Task: estimate the DFT-r2SCAN result for hexagonal CuGa2NaO4 (P-6m2).
Answer: density 5.216 g/cm³, mean distance to the nearest neighbour 1.954 Å, lattice constant a 2.990 Å, lattice constant c 11.92 Å and mean distance from the Na site to its 2 nearest neighbours 2.089 Å

Task: estimate the DFT-r2SCAN result for In5AlN4As2 (P3m1).
Answer: density 6.062 g/cm³, mean distance to the nearest neighbour 2.178 Å, lattice constant a 3.718 Å, lattice constant c 18.46 Å and mean distance from the N site to its 4 nearest neighbours 2.197 Å

Task: estimate the DFT-r2SCAN result for trigonal Si3Sn (P-3m1).
Answer: density 3.586 g/cm³, mean distance to the nearest neighbour 2.421 Å, lattice constant a 4.027 Å, lattice constant c 13.39 Å and mean distance from the Sn site to its 4 nearest neighbours 2.549 Å

Q: What does DFT-r2SCAN give for rhombohedral AlBaInPd (R3m)?
A: The density is 5.877 g/cm³, the mean distance to the nearest neighbour is 2.902 Å, the lattice constant a is 4.537 Å, the lattice constant c is 18.34 Å and the mean distance from the Al site to its 6 nearest neighbours is 2.731 Å.

Task: estimate the DFT-r2SCAN result for monoclinic Br4CsInTl2 (P2/m).
Answer: density 5.083 g/cm³, mean distance to the nearest neighbour 3.364 Å, lattice constant a 8.357 Å, lattice constant b 4.831 Å, lattice constant c 8.375 Å and β of the conventional cell 109.4 °

Q: What does DFT-r2SCAN give for cubic CrMn2Ru (Fm-3m)?
A: The density is 7.608 g/cm³, the mean distance to the nearest neighbour is 2.651 Å, the lattice constant a is 6.123 Å and the mean distance from the Ru site to its 8 nearest neighbours is 2.651 Å.

Q: What does DFT-r2SCAN give for tetragonal Sc3SnZn2 (P4/mmm)?
A: The density is 5.378 g/cm³, the mean distance to the nearest neighbour is 2.914 Å, the lattice constant a is 3.367 Å, the lattice constant c is 10.47 Å and the mean distance from the Sn site to its 14 nearest neighbours is 3.251 Å.

Q: What does DFT-r2SCAN give for tetragonal Cd4CuPt (P4/mmm)?
A: The density is 9.393 g/cm³, the mean distance to the nearest neighbour is 2.715 Å, the mean distance from Pt to its 8 nearest neighbours is 2.752 Å and the mean distance from Cu to its 8 nearest neighbours is 2.707 Å.

Task: estimate the DFT-PBEsol result for orthorhombic Ge4S3Se2Sn (Imm2).
Answer: density 5.158 g/cm³, mean distance to the nearest neighbour 2.617 Å, lattice constant a 3.860 Å, lattice constant b 5.535 Å, lattice constant c 19.99 Å and mean distance from the Ge site to its 6 nearest neighbours 2.766 Å

Q: What does DFT-PBEsol give for tetragonal Pd2VZn (P4/mmm)?
A: The density is 9.994 g/cm³, the mean distance to the nearest neighbour is 2.661 Å, the lattice constant a is 2.730 Å, the lattice constant c is 7.340 Å and the mean distance from the Zn site to its 12 nearest neighbours is 2.683 Å.

Q: What does DFT-r2SCAN give for monoclinic CdCuHgMgO4 (Cm)?
A: The density is 7.215 g/cm³, the mean distance to the nearest neighbour is 2.023 Å, the lattice constant a is 11.51 Å, the lattice constant b is 3.628 Å, the lattice constant c is 5.581 Å and the β of the conventional cell is 113.4 °.

Task: estimate the DFT-r2SCAN result for rhombohedral Hg3MgS2Te2 (R3m).
Answer: density 6.507 g/cm³, mean distance to the nearest neighbour 2.644 Å, lattice constant a 4.401 Å, lattice constant c 43.14 Å and mean distance from the Mg site to its 4 nearest neighbours 2.753 Å

Q: What does DFT-r2SCAN give for monoclinic Ni3PtTi (Cm)?
A: The density is 11.27 g/cm³, the mean distance to the nearest neighbour is 2.510 Å, the lattice constant a is 8.194 Å, the lattice constant b is 3.659 Å, the lattice constant c is 5.786 Å and the β of the conventional cell is 134.6 °.

Q: What does DFT-r2SCAN give for CaB2Se4 (Cccm)?
A: The density is 4.246 g/cm³, the mean distance to the nearest neighbour is 2.213 Å, the lattice constant a is 5.515 Å, the lattice constant b is 10.33 Å, the lattice constant c is 10.36 Å and the mean distance from the Se site to its 2 nearest neighbours is 2.073 Å.

Task: estimate the DFT-r2SCAN result for hexagonal Cu3In3Pd2 (P-62m).
Answer: density 9.348 g/cm³, mean distance to the nearest neighbour 2.646 Å, lattice constant a 6.852 Å, lattice constant c 3.268 Å and mean distance from the Cu site to its 12 nearest neighbours 2.895 Å

Task: estimate the DFT-r2SCAN result for tetragonal In2S2Te (I4_1md).
Answer: density 4.343 g/cm³, mean distance to the nearest neighbour 2.533 Å, lattice constant a 7.625 Å, lattice constant c 11.08 Å and mean distance from the In site to its 4 nearest neighbours 2.576 Å

Q: What does DFT-r2SCAN give for tetragonal GeMnNa2S4 (I-4)?
A: The density is 2.659 g/cm³, the mean distance to the nearest neighbour is 2.391 Å, the lattice constant a is 6.400 Å, the lattice constant c is 9.200 Å and the mean distance from the Na site to its 4 nearest neighbours is 2.809 Å.

Task: estimate the DFT-r2SCAN result for orthorhombic AlIn3Zn2Zr2 (Fmmm).
Answer: density 7.404 g/cm³, mean distance to the nearest neighbour 2.992 Å, lattice constant a 8.459 Å, lattice constant b 8.464 Å, lattice constant c 8.579 Å and mean distance from Al to its 12 nearest neighbours 3.005 Å

Task: estimate the r2SCAN+D3(BJ) result for SeOCl2 (P21/m).
Answer: density 2.780 g/cm³, mean distance to the nearest neighbour 1.924 Å, lattice constant b 10.64 Å, lattice constant c 4.406 Å, β of the conventional cell 93.58 ° and mean distance from the Cl site to its first shell of neighbours 2.248 Å

Task: estimate the DFT-r2SCAN result for monoclinic GaN6Sc5 (P2/m).
Answer: density 4.729 g/cm³, mean distance to the nearest neighbour 2.210 Å, lattice constant a 5.476 Å, lattice constant b 3.150 Å, lattice constant c 7.706 Å and β of the conventional cell 90.69 °

Task: estimate the DFT-r2SCAN result for monoclinic AgAsCl6Cs (C2).
Answer: density 2.880 g/cm³, mean distance to the nearest neighbour 2.515 Å, lattice constant a 7.080 Å, lattice constant b 11.45 Å, β of the conventional cell 94.01 ° and mean distance from the Cs site to its 6 nearest neighbours 3.494 Å

Task: estimate the DFT-r2SCAN result for LaPdSb (F-43m).
Answer: density 7.659 g/cm³, mean distance to the nearest neighbour 2.957 Å, lattice constant a 6.828 Å and mean distance from the Pd site to its 8 nearest neighbours 2.957 Å

Q: What does DFT-r2SCAN give for Mg5TeSe4 (Immm)?
A: The density is 4.330 g/cm³, the mean distance to the nearest neighbour is 2.728 Å, the lattice constant a is 3.935 Å, the lattice constant b is 5.586 Å, the lattice constant c is 19.72 Å and the mean distance from the Te site to its 6 nearest neighbours is 2.880 Å.

Q: What does DFT-r2SCAN give for Sr2ZnGa3Al4 (P-4m2)?
A: The density is 4.417 g/cm³, the mean distance to the nearest neighbour is 2.750 Å, the lattice constant a is 4.362 Å, the lattice constant c is 11.02 Å and the mean distance from the Sr site to its 16 nearest neighbours is 3.428 Å.